Simulation summary

## LiTiO2, (001) film, about 8 Å thick, with In for the outermost Ti
PBEsol results
work function: 3.7 eV